CsRb2OCl (I4/mcm); an optimally tuned hybrid (PBE-based, with a spin-orbit correction); computed difference between the minimum direct gap and the fundamental gap with the optimally tuned hybrid functional: 0.00 eV
Bi1 O8 Sb3 (C2, monoclinic); an optimally tuned hybrid (PBE-based, with a spin-orbit correction); computed difference between the minimum direct gap and the fundamental gap with the optimally tuned hybrid functional: 0.12 eV
Ag1 Au1 F6 (Ia3̄, cubic); an optimally tuned hybrid (PBE-based, with a spin-orbit correction); computed difference between the minimum direct gap and the fundamental gap with the optimally tuned hybrid functional: 0.08 eV
In2 Mg1 Te4 (I4̄, tetragonal); an optimally tuned hybrid (PBE-based, with a spin-orbit correction); computed difference between the minimum direct gap and the fundamental gap with the optimally tuned hybrid functional: 0.00 eV
Ag1 Cs2 S4 Ta1 (C2, monoclinic); an optimally tuned hybrid (PBE-based, with a spin-orbit correction); computed difference between the minimum direct gap and the fundamental gap with the optimally tuned hybrid functional: 0.09 eV
Ca4 S3 Se1 (I4̄3m, cubic); an optimally tuned hybrid (PBE-based, with a spin-orbit correction); computed difference between the minimum direct gap and the fundamental gap with the optimally tuned hybrid functional: 0.00 eV
Ca1 N2 Zn2 (P3̄m1, trigonal); an optimally tuned hybrid (PBE-based, with a spin-orbit correction); computed difference between the minimum direct gap and the fundamental gap with the optimally tuned hybrid functional: 0.00 eV
As1 Li1 O3 (Pnna, orthorhombic); an optimally tuned hybrid (PBE-based, with a spin-orbit correction); computed difference between the minimum direct gap and the fundamental gap with the optimally tuned hybrid functional: 0.00 eV
Cu1 O2 Rb3 (P4₂/mnm, tetragonal); an optimally tuned hybrid (PBE-based, with a spin-orbit correction); computed difference between the minimum direct gap and the fundamental gap with the optimally tuned hybrid functional: 0.00 eV
LiAlS2 (Pna21); an optimally tuned hybrid (PBE-based); computed difference between the minimum direct gap and the fundamental gap with the optimally tuned hybrid functional: 0.07 eV; tuned short-range Fock exchange fraction α: 39.2 %; mean-square spread of the Wannier orbital chosen for optimal tuning: 1.84 Å²
Cs3 Ho1 O3 (C2/m, monoclinic), permittivity: PBEsol; an optimally tuned hybrid (PBE-based, from PBEsol's permittivity) (remark: 4f levels left out); computed difference between the minimum direct gap and the fundamental gap with the optimally tuned hybrid functional: 0.04 eV; tuned short-range Fock exchange fraction α: 23.9 %; mean-square spread of the Wannier orbital chosen for optimal tuning: 1.65 Å²
Br1 Hg1 I1 (Pmmn, orthorhombic); an optimally tuned hybrid (PBE-based, with a spin-orbit correction); computed difference between the minimum direct gap and the fundamental gap with the optimally tuned hybrid functional: 0.00 eV
As2 Ca2 K4 Te1 (I4/mmm, tetragonal); an optimally tuned hybrid (PBE-based, with a spin-orbit correction); computed difference between the minimum direct gap and the fundamental gap with the optimally tuned hybrid functional: 0.16 eV
SrSO₄·2H₂O (C2/c, monoclinic); an optimally tuned hybrid (PBE-based, with a spin-orbit correction); computed difference between the minimum direct gap and the fundamental gap with the optimally tuned hybrid functional: 0.03 eV
Cs2RbLuCl6 (Fm-3m); an optimally tuned hybrid (PBE-based, with a spin-orbit correction); computed difference between the minimum direct gap and the fundamental gap with the optimally tuned hybrid functional: 0.00 eV
příbramite (CuSbSe2) (Pnma); an optimally tuned hybrid (PBE-based, with a spin-orbit correction); computed difference between the minimum direct gap and the fundamental gap with the optimally tuned hybrid functional: 0.09 eV